Formula  Space group  Functional  Lowest zone-centre optic mode frequency (negative when imaginary) [cm-1]
MgFePd6  P4/mmm  PET-OMat-S (machine-learned potential)  93.32